| Compound | Case | Method | Remark | Result |
|---|---|---|---|---|
| complex of one oxygen vacancy and 2 fluorine atoms near the interface of orthorhombic-phase Hf0.5Zr0.5O2(100) on amorphous SiO2 | 0.7 Å from interface 1, on the orthorhombic Hf0.5Zr0.5O2 side | DFT-HSE06 | one site in one model; a lower state of another sort isn't counted; not checked against measurements | binding energy (positive if bound) relative to 2 free F atoms (Fermi level at the VBM of orthorhombic Hf0.5Zr0.5O2) 2.12 eV; binding energy (positive if bound) relative to 2 free F atoms (Fermi level at mid-gap of orthorhombic Hf0.5Zr0.5O2) 7.69 eV |
| an O vacancy with added 2 F near the interface of amorphous HfO2 on amorphous InGaZnO4 | 2.0 Å into the amorphous InGaZnO4 from interface 2 | HISS | one site in one model; a nearby site is lower; a lower state of another sort isn't counted; a lower structure may be missing; not checked against measurements | binding energy (positive if bound) relative to 2 free F atoms (Fermi level at the CBM of amorphous InGaZnO4) 9.22 eV |